Tl$_2$Ag$_2$SeTe (P$\bar{6}$m2, #187)
functional: SCAN+rVV10
average volume per atom: 27 Å³/atom

Cu$_2$MnSiSe$_4$ (I$\bar{4}$2m, #121)
functional: r²SCAN
remark: without LO-TO splitting
highest optical phonon frequency at Γ: 400 cm-1

Ca$_4$N$_2$ClI (P$\bar{6}$m2, #187), [11$\bar{2}$0] axis strained uniaxially by -1%
functional: r2SCAN0
theoretical VBM–CBM gap: 4.4 eV

cobalt monoaluminide (Pmmn, #59)
functional: PBEsol+DMFT
theoretical VBM–CBM gap: 0.0 eV
measured: CoAl (Pm-3m): band gap = 0 eV (metallic, no gap)

In$_4$SiGeS$_2$Te$_4$ (Amm2, #38), under 1 GPa pressure
functional: r²SCAN
remark: doubtful: this method may have relaxed the cell to another structure than the given one
average volume per atom: 26 Å³/atom

BaMg$_2$AsBi (P3m1, #156)
functional: GGA-PBEsol
incompressibility: 41 GPa

yttrium indium sulfide (YInS$_2$) (R$\bar{3}$m, #166)
functional: PET-OMAD-S (machine-learned potential)
formation enthalpy: -1.4 eV atom⁻¹

intermetallic HfNbFe (Imma, #74)
functional: LDA
DOS near E$_F$ (about ±0.2 eV): 0.855 states/eV per atom